InGaZnO4 in the amorphous state, O atom (bonded to 1 Ga and 3 Zn at 1.85 to 2.13 Å), undefected host, quenched structure no. 6; r2SCAN (remark: such values missed their lab check; a learned potential made the glass); nuclear quadrupole coupling constant C_Q of ¹⁷O: -2.71 MHz; ηQ: 0.35
trimethylsiloxy-functionalized α-cristobalite SiO2(101) (2.4 OSiMe3 and 2.4 OH per nm²) with adsorbed CH3, not dissociated, surface concentration 0.61E14 cm-2; r2SCAN+rVV10 (remark: distant slab atoms move, so it may depend on the cell's size; one of several forms of this termination; at best metastable, as a reacted form is lower in r2SCAN+rVV10); adsorption-induced deformation energy of the surface: 0.07 eV; adsorbate strain energy (distortion/interaction analysis): 0.00 eV; interaction energy of the strained adsorbate and surface in the distortion/interaction analysis: -0.32 eV; nonlocal dispersion component of E_ads: -0.17 eV; ΔZPE of adsorption: 0.07 eV; highest-frequency harmonic mode of the adsorbate: 3290 cm^-1